DFT results

DFT (LDA) gives Cs2SiCl6 (space group Fm-3m) (remark: doubtful) a hole eff. mass (directional harmonic avg.) of 1.613 mₑ.

DFT (LDA) predicts that the (001) surface of tetragonal WSi2 (space group I4/mmm) (15.7 Å film) has a near-Fermi-level density of states (DOS, window half-width ≈ 0.2 eV) of 0.402 states/eV per atom.